First-principles data

- gaseous BBr2I, name: dibromoiodoborane: binary-encounter-Bethe (BEB) theory on G0W0 levels//ωB97X-D3(BJ) (remark: not checked against measurements) kiz (Maxwellian, Te = 2 eV) 5.6e-16 m³/s, kiz (Maxwellian, Te = 3 eV) 4.5e-15 m³/s, kiz (Maxwellian, Te = 5 eV) 2.8e-14 m³/s, kiz (Maxwellian, Te = 10 eV) 1.3e-13 m³/s
- gaseous NiF(acac), name: (acetylacetonato)fluoronickel: binary-encounter-Bethe (BEB) theory on G0W0 levels//ωB97X-D3(BJ) (remark: not checked against measurements) kiz (Maxwellian, Te = 2 eV) 3e-16 m³/s, kiz (Maxwellian, Te = 3 eV) 2.6e-15 m³/s, kiz (Maxwellian, Te = 5 eV) 1.9e-14 m³/s, kiz (Maxwellian, Te = 10 eV) 1.1e-13 m³/s
- gaseous Ir(OAc), name: (acetato)iridium: binary-encounter-Bethe (BEB) theory on G0W0 levels//ωB97X-D3(BJ) (remark: not checked against measurements; a ground state's spin is unsure) kiz (Maxwellian, Te = 2 eV) 8.8e-16 m³/s, kiz (Maxwellian, Te = 3 eV) 5.4e-15 m³/s, kiz (Maxwellian, Te = 5 eV) 2.8e-14 m³/s, kiz (Maxwellian, Te = 10 eV) 1.2e-13 m³/s
- gaseous Ti(SiH3)Cl3, name: trichloro(silyl)titanium: binary-encounter-Bethe (BEB) theory on G0W0 levels//ωB97X-D3(BJ) (remark: not checked against measurements) kiz (Maxwellian, Te = 2 eV) 3.5e-16 m³/s, kiz (Maxwellian, Te = 3 eV) 3.4e-15 m³/s, kiz (Maxwellian, Te = 5 eV) 2.5e-14 m³/s, kiz (Maxwellian, Te = 10 eV) 1.3e-13 m³/s
- gaseous FeOF2, name: difluorooxoiron: binary-encounter-Bethe (BEB) theory on G0W0 levels//ωB97X-D3(BJ) (remark: not checked against measurements) kiz (Maxwellian, Te = 2 eV) 3.3e-17 m³/s, kiz (Maxwellian, Te = 3 eV) 4.6e-16 m³/s, kiz (Maxwellian, Te = 5 eV) 4.6e-15 m³/s, kiz (Maxwellian, Te = 10 eV) 3.3e-14 m³/s
- gaseous Ti(NMe2)(OH), name: (dimethylamido)(hydroxo)titanium: binary-encounter-Bethe (BEB) theory on G0W0 levels//ωB97X-D3(BJ) (remark: not checked against measurements) kiz (Maxwellian, Te = 2 eV) 1.2e-15 m³/s, kiz (Maxwellian, Te = 3 eV) 5.9e-15 m³/s, kiz (Maxwellian, Te = 5 eV) 2.8e-14 m³/s, kiz (Maxwellian, Te = 10 eV) 1.2e-13 m³/s
- gaseous Ta(NtBu)F3, name: (tert-butylimido)trifluorotantalum: binary-encounter-Bethe (BEB) theory on G0W0 levels//ωB97X-D3(BJ) (remark: not checked against measurements) kiz (Maxwellian, Te = 2 eV) 3e-16 m³/s, kiz (Maxwellian, Te = 3 eV) 2.8e-15 m³/s, kiz (Maxwellian, Te = 5 eV) 2.1e-14 m³/s, kiz (Maxwellian, Te = 10 eV) 1.2e-13 m³/s
- gaseous SiCl2(NH2)2, name: diaminodichlorosilane: binary-encounter-Bethe (BEB) theory on G0W0 levels//ωB97X-D3(BJ) (remark: not checked against measurements) kiz (Maxwellian, Te = 2 eV) 2.9e-16 m³/s, kiz (Maxwellian, Te = 3 eV) 2.7e-15 m³/s, kiz (Maxwellian, Te = 5 eV) 1.9e-14 m³/s, kiz (Maxwellian, Te = 10 eV) 1e-13 m³/s
- gaseous LaCp2(SiH3), name: bis(cyclopentadienyl)(silyl)lanthanum: binary-encounter-Bethe (BEB) theory on G0W0 levels//ωB97X-D3(BJ) (remark: not checked against measurements) kiz (Maxwellian, Te = 2 eV) 2.4e-15 m³/s, kiz (Maxwellian, Te = 3 eV) 1.4e-14 m³/s, kiz (Maxwellian, Te = 5 eV) 7e-14 m³/s, kiz (Maxwellian, Te = 10 eV) 3e-13 m³/s
- gaseous LuH, name: lutetium monohydride: binary-encounter-Bethe (BEB) theory on G0W0 levels//ωB97X-D3(BJ) (remark: not checked against measurements) kiz (Maxwellian, Te = 2 eV) 1.5e-15 m³/s, kiz (Maxwellian, Te = 3 eV) 6.3e-15 m³/s, kiz (Maxwellian, Te = 5 eV) 2.3e-14 m³/s, kiz (Maxwellian, Te = 10 eV) 7.3e-14 m³/s
- gaseous MoEtCl3, name: trichloro(ethyl)molybdenum: binary-encounter-Bethe (BEB) theory on G0W0 levels//ωB97X-D3(BJ) (remark: not checked against measurements) kiz (Maxwellian, Te = 2 eV) 5.2e-16 m³/s, kiz (Maxwellian, Te = 3 eV) 4.4e-15 m³/s, kiz (Maxwellian, Te = 5 eV) 3e-14 m³/s, kiz (Maxwellian, Te = 10 eV) 1.5e-13 m³/s
- gaseous GaMe2(OCH2CF3), name: dimethyl(2,2,2-trifluoroethoxo)gallium: binary-encounter-Bethe (BEB) theory on G0W0 levels//ωB97X-D3(BJ) (remark: not checked against measurements) kiz (Maxwellian, Te = 2 eV) 2.2e-16 m³/s, kiz (Maxwellian, Te = 3 eV) 2.2e-15 m³/s, kiz (Maxwellian, Te = 5 eV) 1.7e-14 m³/s, kiz (Maxwellian, Te = 10 eV) 1e-13 m³/s
- gaseous NbO(NH2)3, name: triamidooxoniobium: binary-encounter-Bethe (BEB) theory on G0W0 levels//ωB97X-D3(BJ) (remark: not checked against measurements; a structure keeps a stray imaginary mode) kiz (Maxwellian, Te = 2 eV) 4.6e-16 m³/s, kiz (Maxwellian, Te = 3 eV) 3.5e-15 m³/s, kiz (Maxwellian, Te = 5 eV) 2.2e-14 m³/s, kiz (Maxwellian, Te = 10 eV) 1.1e-13 m³/s
- gaseous SnH(OMe), name: hydrido(methoxo)tin: binary-encounter-Bethe (BEB) theory on G0W0 levels//ωB97X-D3(BJ) (remark: not checked against measurements) kiz (Maxwellian, Te = 2 eV) 4.6e-16 m³/s, kiz (Maxwellian, Te = 3 eV) 3.1e-15 m³/s, kiz (Maxwellian, Te = 5 eV) 1.7e-14 m³/s, kiz (Maxwellian, Te = 10 eV) 7.9e-14 m³/s
- gaseous SnMe2(SiH3), name: dimethyl(silyl)tin: binary-encounter-Bethe (BEB) theory on G0W0 levels//ωB97X-D3(BJ) (remark: not checked against measurements) kiz (Maxwellian, Te = 2 eV) 9.1e-16 m³/s, kiz (Maxwellian, Te = 3 eV) 5.7e-15 m³/s, kiz (Maxwellian, Te = 5 eV) 3e-14 m³/s, kiz (Maxwellian, Te = 10 eV) 1.4e-13 m³/s
- gaseous RuCl, name: ruthenium monochloride: binary-encounter-Bethe (BEB) theory on G0W0 levels//ωB97X-D3(BJ) (remark: not checked against measurements) kiz (Maxwellian, Te = 2 eV) 7.1e-16 m³/s, kiz (Maxwellian, Te = 3 eV) 4.5e-15 m³/s, kiz (Maxwellian, Te = 5 eV) 2.3e-14 m³/s, kiz (Maxwellian, Te = 10 eV) 9.7e-14 m³/s
- gaseous SiHF2Cl, name: chlorodifluorosilane: binary-encounter-Bethe (BEB) theory on G0W0 levels//ωB97X-D3(BJ) (remark: not checked against measurements) kiz (Maxwellian, Te = 2 eV) 5.1e-17 m³/s, kiz (Maxwellian, Te = 3 eV) 6.7e-16 m³/s, kiz (Maxwellian, Te = 5 eV) 6.2e-15 m³/s, kiz (Maxwellian, Te = 10 eV) 4.2e-14 m³/s
- gaseous NiCl2(NMe3), name: dichloro(trimethylamine)nickel: binary-encounter-Bethe (BEB) theory on Hartree-Fock orbitals with an ωB97M-V threshold (remark: not checked against measurements; its ionization threshold is unsure) kiz (Maxwellian, Te = 2 eV) 3e-16 m³/s
- gaseous In(iPr-fmd)2, name: bis(N,N'-diisopropylformamidinato)indium: binary-encounter-Bethe (BEB) theory on G0W0 levels//ωB97X-D3(BJ) (remark: not checked against measurements) kiz (Maxwellian, Te = 2 eV) 2.3e-15 m³/s, kiz (Maxwellian, Te = 3 eV) 1.4e-14 m³/s, kiz (Maxwellian, Te = 5 eV) 8e-14 m³/s, kiz (Maxwellian, Te = 10 eV) 3.9e-13 m³/s
- gaseous W(C2Me2)(CO)5, name: (2-butyne)pentacarbonyltungsten: binary-encounter-Bethe (BEB) theory on G0W0 levels//ωB97X-D3(BJ) (remark: not checked against measurements) kiz (Maxwellian, Te = 2 eV) 1.6e-15 m³/s, kiz (Maxwellian, Te = 3 eV) 9.1e-15 m³/s, kiz (Maxwellian, Te = 5 eV) 4.7e-14 m³/s, kiz (Maxwellian, Te = 10 eV) 2.2e-13 m³/s
- gaseous CCl2BrI, name: bromodichloroiodomethane: binary-encounter-Bethe (BEB) theory on G0W0 levels//ωB97X-D3(BJ) (remark: not checked against measurements) kiz (Maxwellian, Te = 2 eV) 5.7e-16 m³/s, kiz (Maxwellian, Te = 3 eV) 4.7e-15 m³/s, kiz (Maxwellian, Te = 5 eV) 2.9e-14 m³/s, kiz (Maxwellian, Te = 10 eV) 1.4e-13 m³/s
- gaseous MoH2Cl4, name: tetrachlorodihydridomolybdenum: binary-encounter-Bethe (BEB) theory on G0W0 levels//ωB97X-D3(BJ) (remark: not checked against measurements) kiz (Maxwellian, Te = 2 eV) 3.9e-16 m³/s, kiz (Maxwellian, Te = 3 eV) 3.7e-15 m³/s, kiz (Maxwellian, Te = 5 eV) 2.7e-14 m³/s, kiz (Maxwellian, Te = 10 eV) 1.4e-13 m³/s
- gaseous GaCl(NEt2), name: chloro(diethylamido)gallium: binary-encounter-Bethe (BEB) theory on G0W0 levels//ωB97X-D3(BJ) (remark: not checked against measurements) kiz (Maxwellian, Te = 2 eV) 6.6e-16 m³/s, kiz (Maxwellian, Te = 3 eV) 4.8e-15 m³/s, kiz (Maxwellian, Te = 5 eV) 3e-14 m³/s, kiz (Maxwellian, Te = 10 eV) 1.5e-13 m³/s
- gaseous BH2(NCO), name: (isocyanato)borane: binary-encounter-Bethe (BEB) theory on G0W0 levels//ωB97X-D3(BJ) (remark: not checked against measurements) kiz (Maxwellian, Te = 2 eV) 7.5e-17 m³/s, kiz (Maxwellian, Te = 3 eV) 8e-16 m³/s, kiz (Maxwellian, Te = 5 eV) 6.6e-15 m³/s, kiz (Maxwellian, Te = 10 eV) 4.1e-14 m³/s
- gaseous C6HF5, name: pentafluorobenzene: binary-encounter-Bethe (BEB) theory on G0W0 levels//ωB97X-D3(BJ) (remark: not checked against measurements) kiz (Maxwellian, Te = 2 eV) 2e-16 m³/s, kiz (Maxwellian, Te = 3 eV) 1.7e-15 m³/s, kiz (Maxwellian, Te = 5 eV) 1.3e-14 m³/s, kiz (Maxwellian, Te = 10 eV) 7.8e-14 m³/s
- gaseous Os(OH)4, name: tetrahydroxoosmium: binary-encounter-Bethe (BEB) theory on G0W0 levels//ωB97X-D3(BJ) (remark: not checked against measurements; a ground state's spin is unsure) kiz (Maxwellian, Te = 2 eV) 3.4e-16 m³/s, kiz (Maxwellian, Te = 3 eV) 2.7e-15 m³/s, kiz (Maxwellian, Te = 5 eV) 1.8e-14 m³/s, kiz (Maxwellian, Te = 10 eV) 9.2e-14 m³/s
- gaseous SiOCl(OH), name: chloro(hydroxo)oxosilicon: binary-encounter-Bethe (BEB) theory on G0W0 levels//ωB97X-D3(BJ) (remark: not checked against measurements) kiz (Maxwellian, Te = 2 eV) 1.1e-16 m³/s, kiz (Maxwellian, Te = 3 eV) 1.2e-15 m³/s, kiz (Maxwellian, Te = 5 eV) 9.3e-15 m³/s, kiz (Maxwellian, Te = 10 eV) 5.6e-14 m³/s
- gaseous AlH(OH)2, name: hydridodihydroxoaluminium: binary-encounter-Bethe (BEB) theory on G0W0 levels//ωB97X-D3(BJ) (remark: not checked against measurements) kiz (Maxwellian, Te = 2 eV) 8.9e-17 m³/s, kiz (Maxwellian, Te = 3 eV) 9.6e-16 m³/s, kiz (Maxwellian, Te = 5 eV) 7.6e-15 m³/s, kiz (Maxwellian, Te = 10 eV) 4.4e-14 m³/s
- gaseous BF3(PMe3), name: trifluoro(trimethylphosphine)boron: binary-encounter-Bethe (BEB) theory on G0W0 levels//ωB97X-D3(BJ) (remark: not checked against measurements) kiz (Maxwellian, Te = 2 eV) 1.4e-16 m³/s, kiz (Maxwellian, Te = 3 eV) 1.6e-15 m³/s, kiz (Maxwellian, Te = 5 eV) 1.4e-14 m³/s, kiz (Maxwellian, Te = 10 eV) 9.3e-14 m³/s
- gaseous ZrClBr2, name: dibromochlorozirconium: binary-encounter-Bethe (BEB) theory on G0W0 levels//ωB97X-D3(BJ) (remark: not checked against measurements) kiz (Maxwellian, Te = 2 eV) 5.8e-16 m³/s, kiz (Maxwellian, Te = 3 eV) 4.6e-15 m³/s, kiz (Maxwellian, Te = 5 eV) 2.8e-14 m³/s, kiz (Maxwellian, Te = 10 eV) 1.3e-13 m³/s
- gaseous Re(OH)4, name: tetrahydroxorhenium: binary-encounter-Bethe (BEB) theory on G0W0 levels//ωB97X-D3(BJ) (remark: not checked against measurements) kiz (Maxwellian, Te = 2 eV) 4.3e-16 m³/s, kiz (Maxwellian, Te = 3 eV) 3.1e-15 m³/s, kiz (Maxwellian, Te = 5 eV) 1.9e-14 m³/s, kiz (Maxwellian, Te = 10 eV) 9.3e-14 m³/s
- gaseous FeO, name: iron monoxide: binary-encounter-Bethe (BEB) theory on G0W0 levels//ωB97X-D3(BJ) (remark: not checked against measurements) kiz (Maxwellian, Te = 2 eV) 3e-16 m³/s, kiz (Maxwellian, Te = 3 eV) 2e-15 m³/s, kiz (Maxwellian, Te = 5 eV) 1.1e-14 m³/s, kiz (Maxwellian, Te = 10 eV) 4.7e-14 m³/s